Calculated properties

formula; space group; case; method; remark; result
α-gallium(III) oxide; R-3c, No. 167; Li(i), chemical potentials referenced to the elemental phases; rev-vdW-DF2 with HSE06 band edges; "a lower state may be missing; not checked against measurements"; "formation energy with Fermi level in mid gap -1.78 eV; most stable charge with Fermi level in mid gap 1 e"
diamond-cubic Ge; Fd-3m; interstitial P, with the pure elements as reservoirs; HSE; "an unsure finite-size correction; a lower state may be missing; not checked against measurements"; "formation energy with Fermi level in mid gap 3.49 eV; most stable charge with Fermi level in mid gap 1 e; formation energy with Fermi level at valence band top (charge +1) 3.11 eV; formation energy with Fermi level at valence band top (charge 0) 3.54 eV; formation energy with Fermi level at valence band top (charge -1) 4.13 eV"
B-niobium(V) oxide; -; As(i), chemical potentials referenced to the elemental phases; HSE; "a lower state may be missing; an unsure finite-size correction; not checked against measurements"; "formation energy with Fermi level in mid gap -1.86 eV; most stable charge with Fermi level in mid gap 5 e; formation energy with Fermi level at valence band top (charge +5) -12.29 eV"
alpha-arsenic selenide; -; B(Se), at the 4e position coordinated by 2 As atoms, mean bond length 2.41 Å, using elemental reservoirs; HSE; "a lower state may be missing; not checked against measurements"; "formation energy with Fermi level in mid gap 1.59 eV; most stable charge with Fermi level in mid gap -1 e; formation energy with Fermi level at valence band top (charge +1) 0.88 eV; formation energy with Fermi level at valence band top (charge -1) 2.62 eV"
YAG (Y3Al5O12); Ia-3d; interstitial Na, with the pure elements as reservoirs; rev-vdW-DF2 with HSE06 band edges; "a lower state may be missing; not checked against measurements"; "formation energy with Fermi level in mid gap 2.59 eV; most stable charge with Fermi level in mid gap 1 e"
aluminum arsenide; -; Hf(Al), chemical potentials referenced to the elemental phases; HSE; "a hybrid suits this metal reservoir poorly; not checked against measurements"; "formation energy with Fermi level in mid gap 0.89 eV; most stable charge with Fermi level in mid gap 1 e; formation energy with Fermi level at valence band top (charge +1) -0.16 eV; formation energy with Fermi level at valence band top (charge 0) 1.63 eV"
HZO; P2_1, No. 4; Mg(i), ordered structure, atoms exchanged with the bulk elements; HSE; "a lower state may be missing; not checked against measurements"; "formation energy with Fermi level in mid gap 0.42 eV; most stable charge with Fermi level in mid gap 2 e; formation energy with Fermi level at valence band top (charge +2) -5.32 eV; formation energy with Fermi level at valence band top (charge +1) -0.52 eV; formation energy with Fermi level at valence band top (charge 0) 4.47 eV"
hexagonal boron nitride; -; W(i), chemical potentials referenced to the elemental phases; HSE; "a lower state may be missing; a hybrid suits this metal reservoir poorly; not checked against measurements"; "formation energy with Fermi level in mid gap 6.47 eV; most stable charge with Fermi level in mid gap 1 e; formation energy with Fermi level at valence band top (charge +3) 2.51 eV; formation energy with Fermi level at valence band top (charge +2) 2.53 eV; formation energy with Fermi level at valence band top (charge +1) 3.71 eV; formation energy with Fermi level at valence band top (charge 0) 6.50 eV"